Simulation summary

formula	case	method	remark	result
inward migration of carbon at the stepped (211) surface of rhodium	1.4 C atoms/nm², from its most stable site on the surface to that up to 2.15 Å deep	BEEF-vdW on rescaled rev-vdW-DF2 geometries	the same calculation in rev-vdW-DF2 missed its lab check	overall activation energy (no ZPE) 1.38 eV
S out-diffusion at Si-terminated Mo3Si(110)	1.5 S atoms/nm², from its most stable site 2.15 to 4.3 Å deep to that up to 2.15 Å deep	rev-vdW-DF2	not checked against measurements; metastable, as a structure with a displaced host atom lies over 1 eV lower	overall activation energy (no ZPE) 0.93 eV; zero-point energy correction to the barrier -0.01 eV; pre-exp. factor (300 °C) 5.6e+12 s⁻¹
hydroxylated α-Al2O3(0001), with 15.3 bridging OH per nm²	reaction OH* + EtSH → SEt* + H2O (surface group's replacement), 1.37 nm² cell	ωB97M-V//r²SCAN+rVV10	not checked against measurements; a lower path may exist; the path ends above the lowest product, and the step's own rise may be far lower; the product isn't quite the equation's	effective energy barrier including the desorption step (largest climb from any state to any later state) 3.02 eV
ScF3 (100) facet at its site of sixfold coordination	ligand transfer F* + TiCl4 → Cl* + TiFCl3, which hands Cl to a top Sc atom (originally bonded to 6 F), 1.62 nm² cell	HSE06-D3(BJ)//r²SCAN+rVV10	r2SCAN+rVV10 missed its lab check on barriers; a higher saddle may lie on the way; a lower path may exist; a more strongly bound state lies off this path	overall activation barrier including product desorption (maximum energy increase from any state to a subsequent one) 1.50 eV
S out-diffusion at the Ru(10-11) surface	1.5 S atoms/nm², from its most stable site 2.15 to 4.3 Å deep to that on the surface	BEEF-vdW on rescaled rev-vdW-DF2 geometries	not checked against measurements; a host atom moved far off its site; the saddle leads to a state with a displaced host atom	overall activation energy (no ZPE) 0.30 eV
outward diffusion of B on Si-terminated RhSi (011) (MnP type)	axes b < a < c, 1.3 B atoms/nm², from its most stable site 2.15 to 4.3 Å deep to that up to 2.15 Å deep	rev-vdW-DF2	not checked against measurements	overall activation energy (no ZPE) 1.10 eV; zero-point energy correction to the barrier -0.01 eV; pre-exp. factor (300 °C) 5.8e+12 s⁻¹
S out-diffusion at the Ti(0001) surface	1.9 S atoms/nm², from its most stable site 2.15 to 4.3 Å deep to that up to 2.15 Å deep	BEEF-vdW on rescaled rev-vdW-DF2 geometries	not checked against measurements; magnetic, but relaxed without spin	overall activation energy (no ZPE) 1.58 eV
outdiffusion of atomic boron at the aluminum/ruthenium-terminated RuAl(110) surface	1.3 B atoms/nm², from its most stable site up to 2.15 Å deep to that on the surface	RPBE on rescaled rev-vdW-DF2 geometries	not checked against measurements	overall activation energy (no ZPE) 0.31 eV
Au(111) with 0.9×10¹⁴ F/cm² on its terrace	etch step *AuF + *F → AuF2(g) (the Au is an adatom, and takes F from the terrace), 1.16 nm² cell	RPBE//r²SCAN+rVV10	not checked against measurements; the open-shell product is less sure	overall activation barrier including product desorption (maximum energy increase from any state to a subsequent one) 1.48 eV
α-cristobalite SiO2(101) slab with 4.9 single Si–OH groups per square nanometer of surface	reaction O-H* + Al(NMe2)3 → O-Al(NMe2)2* + HNMe2 (first ligand exchange), 1.63 nm² cell	RPBE//r²SCAN+rVV10	r2SCAN+rVV10 missed its lab check on barriers; no saddle was found; the barrier from the intact adsorbed state is unknown; the path ends above the lowest product, and the step's own rise may be far lower	overall Ea (max. rise from any state to a later state, incl. desorption) 1.00 eV
indiffusion of atomic boron at the cobalt/silicon-terminated CoSi2(110) surface	1.2 B atoms/nm², from its most stable site on the surface to that up to 2.15 Å deep	BEEF-vdW on rescaled rev-vdW-DF2 geometries	not checked against measurements	overall activation energy (no ZPE) 0.41 eV
indiffusion of atomic nitrogen at the cobalt/silicon-terminated CoSi(100) surface	1.3 N atoms/nm², from its most stable site up to 2.15 Å deep to that 2.15 to 4.3 Å deep	BEEF-vdW on rescaled rev-vdW-DF2 geometries	not checked against measurements; a lower route may have been missed	overall activation energy (no ZPE) 1.67 eV